When the Cu8Ag (10-11) surface (R-3) (3.8 Å thick film) is calculated with GGA-PBEsol (remark: doubtful), the electron work function is 4.52 eV.

When the Ni2Fe (001) surface (Cmcm) (5.2 Å thick film) is calculated with HISS (remark: doubtful: the cells may be in different spin or electronic states, so their differences needn't come from the stated change), the electron work function is 4.05 eV.

When the (11-20) surface of Hf3RhS6 (R-3) (12.1 Å film) is calculated with r²SCAN, the electron work function is 5.04 eV.

When I incorporated on the S sublattice in a sheet of WSTe (site fraction 1/12) is calculated with rev-vdW-DF2 (remark: doubtful), the electron work function is 3.87 eV.

When the Al2PdFe (110) surface (P4/mmm) (6.2 Å thick film) is calculated with AM05, the electron work function is 4.63 eV.

When the (100) surface of AuCu2In4 (C2/m) (10.7 Å film) is calculated with r²SCAN, the electron work function is 4.25 eV.

When the WNbTa4 (101) surface (P4/mmm) (9.3 Å thick film) is calculated with r²SCAN+SOC, the electron work function is 3.86 eV.

We ran GGA-PBEsol on the ZnMn2O6 (10-11) surface (P-31m) (11.9 Å thick film) and found that its electron work function is 6.41 eV.

We ran GAM on the (11-20) surface of CoPdSi4 (R-3m) (5.8 Å film) (remark: doubtful: the cell's symmetry or starting geometry may have kept it from a lower structure) and found that its electron work function is 4.70 eV.

When the SnIn4 (001) surface (P4/nbm) (13.1 Å thick film) is calculated with HSE06, the electron work function is 3.94 eV.

When the Zr5CaN6 (010) surface (C2/m) (9.7 Å thick film) is calculated with HISS, the electron work function is 2.50 eV.

We ran LDA on the NiY3 (110) surface (Pnma) (8.3 Å thick film) and found that its electron work function is 2.47 eV.